First-principles data

When the (001) surface plane of rock-salt SrS (t_film = 11.8 Å) is calculated with HSEsol, the calculated minimum vertical band gap is 3.282 eV. As measured, bulk SrS (NaCl structure, Fm-3m) has a smallest direct gap of 4.83 eV (2 K, at X).

We ran r²SCAN on the (100) surface plane of tetragonal CoNi2Si6 (I4/mmm, no. 139) (t_film = 3.8 Å) (remark: doubtful: it includes the strain energy of another functional's geometry) and found that its E_surf is 1.61 J/m^2.

We ran r2SCAN+D3(BJ)+SOC on the (100) surface of epsilon-Ag3Sn (Pmmn) (9.8 Å film) (remark: doubtful: it includes the strain energy of another functional's geometry) and found that its E_surf is 0.99 J/m^2.

We ran PBE on a Ni substitutional on Co (Ni(Co)) (next to 6 Co, 1 Ge and 6 Si) in rhombohedral Co4GeSi3 (R3, no. 146) (substituted fraction x = 1/16) and found that its a-axis length is 6.337 Å, its lattice parameter c is 7.831 Å, its average of the 13 shortest interatomic distances from the doping site is 2.578 Å and its change in average atomic volume is 0.214 %.